| Compound | Symmetry | Case | Theory | Remark | Result |
|---|---|---|---|---|---|
| bixbyite diindium trioxide | - | oxygen vacancy diffusion, 2+ charge state | RPA+ on HSE06's orbitals | not checked against measurements | energy barrier of the second-shortest elementary jump (2.83 Å) 1.21 eV |
| ordered AgGaTe0.5Se1.5 | C2 | strontium incorporated on the silver sublattice, at the allowed chemical potentials that minimize its formation energy | r2SCAN+rVV10 with HSE06 band edges | - | formation energy for EF in the middle of the band gap 1.39 eV |
| vanadium trifluoride oxide | P2_1/c | interstitial hydrogen, equilibrated with the crystal's decomposition phases | r2SCAN+rVV10 with HSE06 band edges | - | formation energy for EF in the middle of the band gap -0.23 eV |
| ErPdTl(10-10) | P-62m | terminated by a half-occupied layer of ErPdTl over Tl | DFT-r2SCAN | - | shift of the outer Pd atoms toward the vacuum, relative to the slab midplane -0.28 Å; shift of the outer Tl atoms toward the vacuum, relative to the slab midplane 0.27 Å; shift of the outer Er atoms toward the vacuum, relative to the slab midplane -0.46 Å |
| Zr3TiN(110) | C2/m | terminated by a half-occupied layer of N over Ti and, on the other side, terminated by a half-occupied layer of N over Zr | DFT-r2SCAN | - | average surface energy 2.00 J/m²; tensile surface stress averaged over both faces and all in-plane directions 1.1 N/m |
| Cu2MgO4(211) | I4_1/a | terminated by O over O and MgO, from the bulk band edges | DFT-r2SCAN | - | ionization energy 6.94 eV |
| AcSF | P4/nmm | interstitial fluorine | DFT-HSE06 | - | E(+1/-1) - E_VBM 1.62 eV; E_CBM - E(+1/-1) 1.30 eV |
| Pd5B2(110) | C2/c | terminated by a half-occupied layer of Pd over PdB | DFT-r2SCAN | - | mean in-plane tensile surface stress 0.9 N/m |
| Sc3MgO | Pm-3m | (110) surface, ending in half a plane of Sc over ScMgO | DFT-r2SCAN | - | work function φ 3.44 eV |
| BiRuO5(001) | P1 | terminated by O over O and O, from the bulk band edges | r2SCAN+rVV10 | - | ionization energy 6.93 eV |
| K2SnCl4·H2O(001) | Pnma | terminated by 2 Cl over 2 K, from the bulk band edges | DFT-r2SCAN | - | electron affinity 1.96 eV |
| strontium tellurate | Pbcn | chlorine incorporated on the oxygen sublattice, Wyckoff position 8d at (0.21, 0.33, 0.13), chemical potential limit that minimizes the defect formation energy | r2SCAN with HSE06 band edges | further charges may be stable | energy of formation for net charge +1 with the electron chemical potential at the VBM -1.04 eV; energy of formation for net charge 0 with the electron chemical potential at the VBM 1.85 eV; energy of formation for net charge -1 with the electron chemical potential at the VBM 4.58 eV |
| elemental silicon | - | substitutional tellurium | DFT-HSE06 | - | magnetic moment (q = +2) 0 μB; magnetic moment (q = +1) 1 μB; magnetic moment (q = 0) 0 μB |
| ordered SrPt2Ga1.5Al0.5(101) | P-4m2 | terminated by a half-occupied layer of Sr over PtGa | DFT-r2SCAN | - | work function φ 2.94 eV |
| MnFe6Ge6 | P6/mmm | Fe–Mn exchange defect, charge: 0 | DFT-r2SCAN | - | energy required to interchange two atoms on nearby lattice sites 0.79 eV |
| Ca5Sb3(10-10) | P6_3/mcm | terminated by Ca over Ca and Sb and, on the other side, terminated by CaSb over Ca | r2SCAN+rVV10 | - | average surface energy 0.79 J/m²; tensile surface stress averaged over both faces and all in-plane directions 0.7 N/m |
| SrZn2(AsO4)2 | P2_1/c | zinc vacancy defect, at (0.43, 0.07, 0.72) on a 4e lattice site | r2SCAN with HSE06 band edges | further charges may be stable | 300 K emission peak width (FWHM) for capture of a CBM electron by the -1 charge state 0.75 eV |
| LaNiBN(110) | P4/nmm | terminated by LaBN over Ni | DFT-r2SCAN | - | work function φ 1.71 eV |
| m-zirconium(IV) oxide | - | lanthanum incorporated on the zirconium sublattice complexed with tantalum incorporated on the zirconium sublattice | DFT-HSE06 | the host may rearrange around La_Zr–Ta_Zr(+2); the host may rearrange around La_Zr(+2) | binding energy of the complex (energy released on pairing) for Fermi level at the host's own trapped hole's level -0.02 eV |
| ScInS2 | R-3m | promethium incorporated on the indium sublattice | r2SCAN with HSE06 band edges | further charges may be stable; 4f levels left out | E(+2/+1) - E_VBM 0.82 eV; E_CBM - E(+2/+1) 0.01 eV; E(+1/0) - E_VBM 0.83 eV; E_CBM - E(+1/0) 0.00 eV |
| hexagonal FeGe | P6/mmm | (0001) surface, ending in 2 Ge over Fe3Ge and, on the other side, ending in Fe3Ge over 2 Ge | DFT-r2SCAN | - | average surface energy 1.13 J/m²; tensile surface stress averaged over both faces and all in-plane directions 2.4 N/m |
| Ca2CuFeO3S | P4/nmm | neutral calcium vacancy defect, Wyckoff position 2c at (0.25, 0.25, 0.41), Ca-rich limit | DFT-r2SCAN | - | ΔEf without atomic relaxation 6.43 eV; total magnetic moment change ΔM 0.0 μB |
| ditantalum carbide(110) | Pnnm | terminated by Ta over Ta and 2 C | DFT-r2SCAN | - | work function φ 3.83 eV |
| aluminium nitride | - | zirconium incorporated on the aluminum sublattice complexed with a nitrogen vacancy defect | DFT-HSE06 | - | E(0/-1) - E_VBM 4.21 eV; E_CBM - E(0/-1) 1.39 eV; E(-1/-2) - E_VBM 4.84 eV; E_CBM - E(-1/-2) 0.76 eV |